CCSD(T)//PBE0-D3(BJ) gives the gas-phase reaction CoCp(CO)(PH3) → CoCp(PH3) + CO (remark: a large T1 diagnostic) an enthalpy of bond dissociation at 298 K of 178.6 kJ/mol.
CCSD(T)//PBE0-D3(BJ) predicts that the gas-phase reaction TeH(NHMe) → TeH2 + HN=CH2 (remark: not checked against measurements) has a molar enthalpy of reaction, Δ_rH_m, at 298 K of 46.2 kJ/mol.
HSE06 gives a $\mathrm{Co_{Zr}}$ center in monoclinic zirconium dioxide (P2$_{1}$/c, No. 14) (in its lowest form at each charge) (remark: the supercell may bias an open shell's anisotropy; not checked against measurements) a formation energy sensitivity to equibiaxial tensile strain in the (001) plane for the defect with charge 0, ∂E$_{form}$/∂ε of 95 meV/% and a ∂E$_{form}$/∂ε for [100] uniaxial loading with free lateral relaxation, tensile strain positive, charge 0 of 7 meV/%.
optB88-vdW//r2SCAN+rVV10 gives the reaction O-H* + CoCp(CO)2 → O-Co(CO)2* + CpH (CoCp(CO)2 = dicarbonyl(cyclopentadienyl)cobalt) on amorphous SiO$_{2}$ with a methylated surface, used as a model of SiOCH, having 2.8 Si-CH$_{3}$ and 1.4 OH per square nanometer (1.45 nm² cell) (remark: not checked against measurements; one patch of a glass that a learned potential made; the slab may have a lower form) a reaction energy from the separated reactants to the adsorbed products of 0.44 eV.
HSE06 gives Br on O's site in monoclinic HfO2 (P21/c) (on the O site with 3 Hf neighbours at a mean 2.08 Å, net spin 1 μB at charge +4 and 0 μB at charge +3) (remark: it has rearranged away from the named sites; one charge is never the lowest (negative U); the host also self-traps holes; such barriers missed their lab check, and real ones can be far lower) a ΔE$_{b}$ for hole capture, q = +3 (classical, from potential energy curves along the configuration coordinate) of 0.24 eV.
dielectric-dependent r2SCAN hybrid on r2SCAN geometries predicts that 30° Shockley partials in cubic ZnTe (zinc telluride) (F$\bar{4}$3m, No. 216) (Burgers vector 1/6⟨112⟩, line along ⟨110⟩, glide plane (111), core structure: glide set, unreconstructed, dipole array with cores 20 Å apart) (remark: not checked against measurements) has a total energy per unit length of dislocation line, E$_{core}$ + E$_{el}$ + E$_{SF}$, Te/Zn core average of 0.292 eV/Å.
rev-vdW-DF2 gives the dissociation step *SiH$_{3}$N(CH$_{3}$)$_{2}$ → *N(CH$_{3}$)$_{2}$ + *SiH$_{3}$ on the (110) facet of Mo (remark: it probably has a faster way to split) a TS N···Si distance (bond cleavage) of 2.60 angstrom, a modulus of the imaginary harmonic frequency of the transition structure on a rigid slab of 139 cm⁻¹, a net Bader charge of the adsorbate at the transition state of -0.85 e and a ZPE(TS) − ZPE(reactant state) of -0.08 eV.
RPBE//rev-vdW-DF2 predicts that NbI$_{5}$(g) + 9/2 SiH$_{3}$CH$_{3}$(g) → NbSi$_{2}$(s) + 5/2 SiI$_{2}$(g) + 27/4 H$_{2}$(g) + 9/2 CH$_{3}$(g) (remark: this method missed its lab check, putting depositions too far uphill) has an electronic energy of reaction of 10.61 eV, a Gibbs reaction energy at 200 °C, all gases at 1 bar each of 4.61 eV, a Gibbs reaction energy at 300 °C, all gases at 1 bar each of 3.53 eV and a Gibbs reaction energy at 400 °C, all gases at 1 bar each of 2.44 eV.
r2SCAN-D4//ωB97X-D3(BJ) gives the gas-phase dissociative electron attachment e⁻ + tBu-dad → (CH3)3CNCH⁻ + (CH3)3CNCH (parent molecule: 1,4-di-tert-butyl-1,4-diazabutadiene) (remark: not checked against measurements) a thermochemical threshold E$_{th}$(0 K) of 3.19 eV.
r2SCAN gives a freestanding [111]-oriented nanowire, 0.94 nm in diameter, of cubic W (tungsten) (Im$\bar{3}$m, No. 229) (12 atoms per repeat) a Fermi-level DOS per atom of 0.979 states/(eV atom).
a collision-limit estimate on ωB97M(2)//PBE0-D3(BJ) gives the gas-phase reaction AlF3(AsH3) → AlF3 + AsH3 (remark: not checked against measurements) a log10 of the upper limit to the high-pressure-limit rate constant (s⁻¹) at 200 °C of 9.4, a log10 of the upper limit to the high-pressure-limit rate constant (s⁻¹) at 300 °C of 10.7 and a log10 of the upper limit to the high-pressure-limit rate constant (s⁻¹) at 400 °C of 11.5.
r2SCAN gives an In atom (bonded to 5 O at 2.06 to 2.19 Å) in amorphous In-Ga-Zn oxide (In:Ga:Zn = 2:1:2) (defect-free, quenched sample 3) (remark: such values missed their lab check, which had only other elements; a learned potential made the glass) an indium-115 quadrupolar coupling C_Q of 271 MHz and an EFG tensor asymmetry of 0.79.
r2SCAN predicts that H interstitial in amorphous In-Ga-Zn-O (In:Ga:Zn = 10:1:1) (charge +1, as a hydroxyl whose O is bonded to In at 2.16 Å, In at 2.33 Å, In at 2.59 Å, with the next O 1.73 Å from H) (remark: a learned potential made the glass; this method's wavenumbers just missed their lab check) has a harmonic wavenumber of the O–H stretching mode of 3133 cm⁻¹, a d(O–H) of 0.996 angstrom and a Bader charge of H of 0.61 e.
LC-ωPBE-D3(BJ)/SMD//B3LYP-D4 gives aqueous-phase Si–C bond cleavage by H2O in a SiF$_{3}$-CH$_{3}$ cluster model of low-k organosilicate glass (4 further explicit waters, in pure water, associative path) (remark: this method missed its lab check) a ΔG‡(25 °C, largest rise from reactants or any earlier minimum) of 150.8 kJ/mol and a base-10 logarithm of the per-bond Eyring rate (s⁻¹) in neat water at 25 °C of -13.6.
ωB97M-V//ωB97X-D3(BJ) predicts that the gas-phase dissociative electron attachment e⁻ + TeI3 → TeI2 + I⁻ (remark: not checked against measurements) has a thermochemical threshold E$_{th}$(0 K) of -2.52 eV.
CCSD(T)//PBE0-D3(BJ) predicts that the gas-phase reaction ZnH(NHtBu) → ZnH + NHtBu (remark: not checked against measurements) has an enthalpy of bond dissociation at 298 K of 352.1 kJ/mol.
r2SCAN with a full core hole predicts that an O atom (of a hydroxyl; neighbours Ga at 1.95 Å (which has 4 O), In at 2.31 Å (5 O), In at 2.37 Å (5 O); H at 0.983 Å; 0.98 Å from the defect) at interstitial H (charge +1; as a hydroxyl; nearest metals Ga at 2.4 Å, Ga at 2.6 Å, In at 2.7 Å, In at 2.8 Å and In at 2.8 Å) in glassy InGaZnO$_{4}$ (remark: such values missed their lab check; a learned potential made the glass) has an O K-edge absorption onset shift relative to the same atom without the defect of 2.15 eV and an O K-edge XANES centroid shift (same atom, with defect minus without) of 0.87 eV.
CCSD(T)//ωB97X-D3(BJ) predicts that the gas-phase ligand exchange SiH2I2 + Al(CH3)3 → SiHI2CH3 + AlH(CH3)2 (remark: not checked against measurements) has a H(products) − H(reactants) at 298 K of -12.7 kJ/mol.
r2SCAN ΔSCF on r2SCAN+rVV10 geometries predicts that a surface Si atom (bonded to 3 Co and 3 Si, and to F of the adsorbate; level with the adsorbate-free surface's top heavy atom) beside reacted BF3 (split into BF2 (on Co) and F (on Si)) on (111)-oriented CoSi$_{2}$ with a bare surface ending in the atomic planes Si, Co, Si (coverage 0.91 per nm²) (remark: its lab check passed, but had no case like this; other products may be lower) has a Si 2p3/2 core-level binding energy (CLBE, Fermi-level reference, aligned to one measured peak) of 99.72 eV, a ΔE$_{B}$(Si 2p3/2) relative to the substrate line of 0.33 eV, an initial-state contribution to the substrate-referenced silicon 2p3/2 binding-energy shift of 0.20 eV and a ΔBE_final(Si 2p3/2) vs. substrate peak of 0.13 eV.
HSE06 predicts that orthorhombic ScPt$_{2}$Si (Cmcm, No. 63) (r2SCAN structure, axes a < c < b) has a ballistic conductance per unit area across the (001) plane of 0.249 ×10¹⁵ S/m², a ballistic conductance per unit area across the (100) plane of 0.480 ×10¹⁵ S/m², a ballistic conductance per unit area across the (010) plane of 0.219 ×10¹⁵ S/m², a ballistic conductance per unit area across the (110) plane of 0.465 ×10¹⁵ S/m², a ballistic conductance per unit area across the (101) plane of 0.430 ×10¹⁵ S/m² and a ballistic conductance per unit area across the (011) plane of 0.251 ×10¹⁵ S/m².
ωB97M-V//ωB97X-D3(BJ) gives the gas-phase dissociative ionization e⁻ + TiCl4(NCMe) → TiCl3(NCMe) + Cl⁺ + 2 e⁻ (NCMe: acetonitrile) (remark: not checked against measurements) a thermochemical threshold E$_{th}$(0 K) of 15.88 eV.
r2SCAN+rVV10//rev-vdW-DF2 gives the reaction chain-C6* → 2 CCC* on Al-terminated Al3Ta(110) (chain-C6: a chain of bare carbon atoms) (remark: not checked against measurements) a reaction energy with each species adsorbed separately of -2.58 eV.
harmonic transition-state theory on RPBE//rev-vdW-DF2 gives the dissociation of adsorbed Al(N(CH3)2)Cl2 into adsorbed AlCl2 and adsorbed N(CH3)2 on Al/Ir-terminated IrAl(110) a 200 °C forward rate constant, log10(k/s⁻¹) of 2.4, a 300 °C forward rate constant, log10(k/s⁻¹) of 4.3, a 400 °C forward rate constant, log10(k/s⁻¹) of 5.5, a log10 of the reverse rate constant in s⁻¹ at 300 °C, per site at unit coverages of 6.7 and a log10 of the reactive sticking coefficient at 300 °C of -4.3.
PBEsol on r2SCAN geometries predicts that Ru substituting for Pd in amorphous Pd$_{80}$Si$_{20}$ (mean over sites) (remark: the same calculation in r2SCAN missed its lab check; a learned potential made the glass; the electronic state varies in some hops; other atoms move most in some hops; some hops don't start from their lowest state; some hops differ from the host atom's; only 2 sites gave a value; sites were chosen for an easy hop of the host's atom) has an E$_{a}$(vacancy hop) − E$_{a}$(Pd self-hop), from barrier difference minus vacancy binding of 0.12 eV.
r2SCAN-D4//PBE0-D3(BJ) predicts that the gas-phase reaction ZnCl(OEt) → Zn(OEt) + Cl has an enthalpy of bond dissociation at 298 K of 433.3 kJ/mol.
optB88-vdW//rev-vdW-DF2 predicts that the bond-breaking step Si$_{2}$H$_{6}$* → SiH$_{3}$SiH$_{2}$* + H* on oxygen-precovered ruthenium (0001), 11.8 O nm⁻² (1.02 nm² cell) (remark: the same calculation in rev-vdW-DF2 missed its lab check on clean surfaces' barriers; it may split as it lands) has an energy barrier for the surface reaction from the adsorbed initial state of 0.16 eV.
harmonic transition-state theory on optB88-vdW//rev-vdW-DF2 gives the reaction N2* → 2 N* on Al-terminated Al3Ti(110) (remark: the same calculation in rev-vdW-DF2 missed its lab check on barriers) a 200 °C forward rate constant, log10(k/s⁻¹) of 10.9, a 300 °C forward rate constant, log10(k/s⁻¹) of 11.3, a 400 °C forward rate constant, log10(k/s⁻¹) of 11.6, a log10 of the reverse rate constant in s⁻¹ at 300 °C, per site at unit coverages of -7.3 and a log10 of the reactive sticking coefficient at 300 °C of 0.0.
a collision-limit estimate on r2SCAN-D4//PBE0-D3(BJ) gives the gas-phase reaction B(iBu)Cl2 → BCl2 + iBu (remark: not checked against measurements) a log10 of the upper limit to the high-pressure-limit rate constant (s⁻¹) at 200 °C of -23.9, a log10 of the upper limit to the high-pressure-limit rate constant (s⁻¹) at 300 °C of -16.3 and a log10 of the upper limit to the high-pressure-limit rate constant (s⁻¹) at 400 °C of -10.9.
r2SCAN + SOC predicts that NaAu2 (Fd-3m) (r2SCAN structure) has an average Fermi velocity of 9.95 ×10⁵ m/s.
r2SCAN gives Ru on Al's site in alpha-Al2O3 (R-3c) (net spin 1 μB at charge -4 and 0 μB at charge -5) (remark: one charge is never the lowest (negative U); an unsure charge correction) a ΔQ (-4/-5) of 1.86 amu^½ Å and a max. atomic displacement, -4/-5 of 0.22 angstrom.
PBEsol ΔSCF on r2SCAN+rVV10 geometries gives a C atom (in C3H9OSi; bonded to 3 H and Si; one of 3 alike) of reacted SiMe3(OMe) (split into C3H9OSi (on Si) and CH3 (on Si)) on bare Si(100), with buckled dimers (p(2×2)) (coverage 0.85 per nm²) (remark: not checked against measurements; other products may be lower) a core-level C 1s binding-energy shift (relative to C bonded to 3 H and Si in gaseous SiMe3(OMe)) of -0.77 eV.
rev-vdW-DF2 predicts that the reaction Ir(acac)(CO)2(g) + 6 Al(CH3)2Cl(g) → IrAl3(s) + AlH2(acac)(g) + 2 AlCl3(g) + 6 C2H2(g) + 2 CO(g) + 11 H2(g) (acac: acetylacetonate) (remark: this method missed its lab check, putting depositions too far uphill) has an electronic energy of reaction of 17.55 eV, a Gibbs reaction energy at 200 °C, all gases at 1 bar each of 7.09 eV, a Gibbs reaction energy at 300 °C, all gases at 1 bar each of 5.42 eV and a Gibbs reaction energy at 400 °C, all gases at 1 bar each of 3.72 eV.